Task: estimate the ωB97M-V//ωB97X-D3(BJ) result for the silylation channel of the gas-phase CoCl2 + SiH4 reaction leading to Co(SiH3)Cl + HCl.
Answer: Eckart tunnelling factor κ at 100 °C for the highest TS 1, Eckart tunnelling factor κ at 200 °C for the highest TS 1, Eckart tunnelling factor κ at 300 °C for the highest TS 1 and Eckart tunnelling factor κ at 400 °C for the highest TS 1

Task: estimate the ωB97M-V//ωB97X-D3(BJ) result for the gas-phase reaction HfCp2Cl2 + B(OH)(OSiH3)2 → Hf(OB(OSiH3)2)Cp2Cl + HCl (second reactant: a molecular model of boron's hydroxyl; surface modeled: silica).
Answer: Eckart tunnelling factor κ at 100 °C for the highest TS 1, Eckart tunnelling factor κ at 200 °C for the highest TS 1, Eckart tunnelling factor κ at 300 °C for the highest TS 1 and Eckart tunnelling factor κ at 400 °C for the highest TS 1

Task: estimate the ωB97M-V//ωB97X-D3(BJ) result for the gas-phase reaction MoOF4 + cyclo[NHSiH2NHSiH2] → MoO(NHSiH2NHSiH2F)F3 (second reactant: a molecular model of a silazane ring of two Si; surface modeled: silicon nitride).
Answer: Eckart tunnelling factor κ at 100 °C for the highest TS 1, Eckart tunnelling factor κ at 200 °C for the highest TS 1, Eckart tunnelling factor κ at 300 °C for the highest TS 1 and Eckart tunnelling factor κ at 400 °C for the highest TS 1

Q: What does ωB97M-V//ωB97X-D3(BJ) give for the gas-phase abstraction Ru(EtCp)(dmpd) + CH3 → Ru(cyclo[C(CH2CH2)CHCHCHCH])(dmpd) + CH4 (dmpd: 2,4-dimethylpentadienyl)?
A: The Eckart tunnelling factor κ at 100 °C for the highest TS is 7.7, the Eckart tunnelling factor κ at 200 °C for the highest TS is 3.7, the Eckart tunnelling factor κ at 300 °C for the highest TS is 2.5 and the Eckart tunnelling factor κ at 400 °C for the highest TS is 2.

Q: What does ωB97M-V//ωB97X-D3(BJ) give for the gas-phase ligand exchange Ru(C2H5)Cp(CO)2 + Al(CH3)3 → Ru(CH3)Cp(CO)2 + Al(C2H5)(CH3)2?
A: The Eckart tunnelling factor κ at 100 °C for the highest TS is 1, the Eckart tunnelling factor κ at 200 °C for the highest TS is 1, the Eckart tunnelling factor κ at 300 °C for the highest TS is 1 and the Eckart tunnelling factor κ at 400 °C for the highest TS is 1.

Task: estimate the ωB97M-V//ωB97X-D3(BJ) result for the homogeneous gas-phase protolytic reaction between Al(C2H5)3 and N2H4 producing Al(NH2NH)(C2H5)2 and C2H6.
Answer: Eckart tunnelling factor κ at 100 °C for the highest TS 3.1, Eckart tunnelling factor κ at 200 °C for the highest TS 2.1, Eckart tunnelling factor κ at 300 °C for the highest TS 1.7 and Eckart tunnelling factor κ at 400 °C for the highest TS 1.5

Task: estimate the ωB97M-V//ωB97X-D3(BJ) result for the gas-phase ligand exchange Si(CH3)3(N(CH3)2) + AlCl3 → SiCl(CH3)3 + Al(N(CH3)2)Cl2.
Answer: Eckart tunnelling factor κ at 100 °C for the highest TS 1, Eckart tunnelling factor κ at 200 °C for the highest TS 1, Eckart tunnelling factor κ at 300 °C for the highest TS 1 and Eckart tunnelling factor κ at 400 °C for the highest TS 1

Q: What does ωB97M-V//ωB97X-D3(BJ) give for the vapor-phase conversion of WF6 and Al(C2H5)3 into W(C2H5)F5 and Al(C2H5)2F by exchange of ligands?
A: The Eckart tunnelling factor κ at 100 °C for the highest TS is 1, the Eckart tunnelling factor κ at 200 °C for the highest TS is 1, the Eckart tunnelling factor κ at 300 °C for the highest TS is 1 and the Eckart tunnelling factor κ at 400 °C for the highest TS is 1.